{"compound": "C10H24N2NiO6", "space_group": "C2", "system": "at 2 GPa", "method": "HISS", "calculated E_gap [eV]": 6.61}